formula; symmetry; case; method; remark; lowest Γ-point phonon frequency excluding acoustic modes (imaginary reported as negative) [cm^-1]
ilmenite-type MnSnO3; R-3, rhombohedral; -; HSE06; not the ground state; 137.1
AuCuCl6; R-3, rhombohedral; -; r2SCAN; -; 89.09
TiNbWAl; P4mm, tetragonal; -; BEEF-vdW; -; 151.6
cubic HgTe; F-43m, cubic; -1.5% biaxial strain parallel to (001); MACE-MPA-0 (machine-learned potential); -; 97.11